Computed values

DFT-LDA gives Sn_Ga (site 3 of 6) in Ga3InN4 in P3m1 (substituted fraction x = 1/18) a calculated gap between filled and empty levels of 0.000 eV.

optB88-vdW gives neutral Vac_Ga (site 4 of 5) in Ga5InP2As4 in Cm (simulation box of 36 atoms) a calculated gap between filled and empty levels of 0.000 eV.

GGA-PBEsol predicts that As_Se in HfSeTe in I-4m2 (substituted fraction x = 1/8) has a calculated gap between filled and empty levels of 0.000 eV.

DSH gives Br_Se (site 2 of 4) in GaIn2Se2S in P3m1 (substituted fraction x = 1/16) a calculated gap between filled and empty levels of 0.000 eV.

DSH gives F_O (next to 1 Nb) in Nb2Mg3O8 in C2/m (substituted fraction x = 1/16) a calculated gap between filled and empty levels of 4.049 eV, a net spin moment of the cell of 1 μB and a largest spin moment on one atom of 0.780 μB.

r2SCAN+SOC predicts that a neutral Se vacancy (next to 3 Cd and 3 Sn) in CdSn3Se4 in R-3m (32-atom cell) has a calculated gap between filled and empty levels of 0.065 eV.

HSE06 hybrid DFT predicts that Cl substituting for O (next to 1 Cu and 2 Mo) in CuMoO4-III in P-1 (12.5% Cl) (remark: not the ground state) has a calculated gap between filled and empty levels of 0.972 eV, a net spin moment of the cell of 1 μB and a largest spin moment on one atom of 0.742 μB.

r2SCAN+D3(BJ) predicts that Zn_Cd (site 4 of 4) in Hg2Cd4Se5Te in P3m1 (substituted fraction x = 1/16) has a calculated gap between filled and empty levels of 0.018 eV.

r2SCAN meta-GGA predicts that Bi substituting for Te (site 3 of 3) in a sheet of Sb4STe5 (1 in 10) has a calculated gap between filled and empty levels of 0.000 eV.

HLE16 predicts that Si_Mg in chalcopyrite MgGeP2 (substituted fraction x = 1/8) has a calculated gap between filled and empty levels of 0.000 eV.

HSE06 hybrid DFT predicts that P_O (2-fold site) in VInO4-V (12.5% P substitution) has a calculated gap between filled and empty levels of 1.360 eV, a net spin moment of the cell of 1 μB and a largest spin moment on one atom of 1.007 μB.

optB86b-vdW predicts that S_Sb (next to 3 Ga and 1 In) in Ga3InPSb3 in Amm2 (substituted fraction x = 1/12) has a calculated gap between filled and empty levels of 0.000 eV.

HSE06 hybrid DFT gives Ga4B4P5TeSb2 in P1 (close dopant pair) a calculated gap between filled and empty levels of 0.000 eV.

N12 gives Ca substituting for Na (site 1 of 2) in Na2InRhO4 in P2/m (1 in 8) a calculated gap between filled and empty levels of 0.066 eV.

HSE06 hybrid DFT gives neutral Ge_Mg in antifluorite Mg2Ge (simulation box of 24 atoms) a calculated gap between filled and empty levels of 0.000 eV.

DD-r2SCANH gives a neutral Br vacancy (1-fold site) in TeBr4 in C2/c (30-atom cell) a calculated gap between filled and empty levels of 2.237 eV and a net spin moment of the cell of 1 μB.

r2SCAN meta-GGA predicts that neutral Vac_Sb (site 4 of 6) in Ga7InSb8 in Pmm2 (simulation box of 32 atoms) has a calculated gap between filled and empty levels of 0.000 eV.

HSE06 hybrid DFT gives neutral Vac_C in Ge5C in P-3m1 (simulation box of 36 atoms) a calculated gap between filled and empty levels of 0.000 eV.

r2SCAN meta-GGA predicts that Lu_Sr (7-fold site) in Pb2HgSr4 in R-3m (substituted fraction x = 1/16) (remark: doubtful: the moment doesn't fit the electron count, so bands are partly filled on this k-mesh) has a calculated gap between filled and empty levels of 0.000 eV.

r2SCAN+SOC gives neutral Vac_Cu in BiCuBa in P6_3/mmc (simulation box of 24 atoms) a calculated gap between filled and empty levels of 0.000 eV.

GGA-PBEsol gives Cl_Se (site 2 of 4) in ZnCd5Se4Te2 in P3m1 (substituted fraction x = 1/16) a calculated gap between filled and empty levels of 0.000 eV.

rev-vdW-DF2 predicts that neutral Vac_Pt in PtZrS3Se in P3m1 (simulation box of 24 atoms) has a calculated gap between filled and empty levels of 0.073 eV.

GGA-PBEsol predicts that neutral Vac_Si (site 5 of 6) in SnSi6 in C2/m (simulation box of 42 atoms) has a calculated gap between filled and empty levels of 0.000 eV.

r2SCAN+rVV10 predicts that Ni_Au in SnAu4Sr in F-43m (substituted fraction x = 1/16) has a calculated gap between filled and empty levels of 0.000 eV.